Calculated properties

Y5GaSe5 in C2/m was studied in r2SCANh, where its crystal density equals 5.15 g/cm³ and its energy relative to competing phases equals 21 meV atom⁻¹.
Neutral V_O in Ca3Mo2O7 in Cmc2_1, No. 36 was studied in r2SCAN, where its net magnetic moment of the vacancy supercell relative to the pristine supercell equals 0.00 μ_B.
Zn8Sc15GaO32 in R-3m, No. 166 (nonmagnetic calculation) was studied in HSE06, where its enthalpy of formation equals -3.00 eV per atom.
Within r2SCAN+rVV10, the Ba2GeAs2 (11-1) surface in P2_1/c, No. 14 (remark: about 0.4 eV more on a face of like energy) is found to have a CBM depth below vacuum (semi-local functional) of 2.42 eV and an E_vac − E_VBM (semilocal DFT) of 3.09 eV.
Within r2SCAN, TmNi4As2 in P4_2/mnm, No. 136 (remark: 4f moments left out) is found to have a net spin moment of 0.00 μ_B/atom.
CdIn2GeP4 in I-42m, No. 121 was studied in the study of doping limits (r2SCAN, against HSE06's band edges), where its n-type Fermi-level pinning position below the conduction band edge equals 0.153 eV and its p-type doping limit relative to the valence band maximum equals 0.45 eV.
Within r2SCAN, against HSE06's band edges, Cu_i in Zn2TaN3 in Cmc2_1, No. 36 is found to have an EC − ED of 0.32 eV and an energy separation between the deepest defect level and the nearest band edge of 0.36 eV.
Within the study of a defect in DD-RSH-CAM (with r2SCAN's lattice and size correction), H_i in Zn(N3)2 (zinc diazide) in C2, No. 5 is found to have a depth of the defect donor level below the conduction band edge (DD-RSH-CAM functional) of 3.35 eV, a DD-RSH-CAM acceptor transition level of the defect relative to the valence band maximum of 4.02 eV, a deepest defect level from the nearest band edge (DD-RSH-CAM) of 3.35 eV and a formation energy of interstitial H⁺ with the Fermi level at the valence band maximum (DD-RSH-CAM, H2 gas reference) of -2.24 eV.
Within r2SCAN, Sr4BiV6MoO22 in P1, No. 1 is found to have a bulk modulus of 77 GPa.
Within r2SCAN, the (10-11) surface of HfNi6Ge4 in P-6m2 (no spin) is found to have an E_surf of 1.62 J m-2.
Nb3S4 in P6_3/m, No. 176 was studied in r2SCAN+rVV10, where its crystal density equals 5.01 g/cm³, its energy relative to competing phases equals -10 meV atom⁻¹, its cohesive energy equals 5.97 eV per atom and its DOS at the Fermi level equals 0.46 per eV per atom.
Within r2SCAN, Cs2Bi4Se7 in P2_1/m, No. 11 is found to have a net spin moment of 0.00 μ_B/atom.